crystal & space group & case & method & remark & ΔE_sub [eV] \\
\hline
Al2BiLaO6 & #146 & point defect Sn_Bi, 1 in 4 & SevenNet-l3i5 (machine-learned potential) & - & 0.44 \\
Al2Ga3InAs6 & #5 & point defect Tl_Ga (site 1 of 2), 1 in 12 & DFT-PBEsol & - & 1.05 \\
L12 titanium trialuminide & - & point defect Sn_Al, 1 in 24 & BLYP & doubtful: it includes the strain energy of another functional's geometry & 1.67 \\
Rh7Ir2 & #162 & point defect Ni_Ir, 1 in 6 & PET-OMat-S (machine-learned potential) & - & 0.30 \\
WNbTa2Se8 & #25 & point defect P_Se (next to 1 Ta and 2 W), 1 in 16 & MACE-MPA-0 (machine-learned potential) & doubtful: it includes the strain energy of another functional's geometry & 0.91 \\
AuKSe & #63 & point defect Zn_Au, 1 in 8 & mBEEF & doubtful: it includes the strain energy of another functional's geometry & 1.75 \\
trirutile-type Bi2MgO6 & - & point defect Au_Mg, 1 in 4 & MS-PBEl & doubtful: it includes the strain energy of another functional's geometry & 6.38 \\
Al5GaAs4Sb2 & #3 & point defect Mg_Al (site 1 of 3), 1 in 10 & DFT-r2SCAN & - & 0.57 \\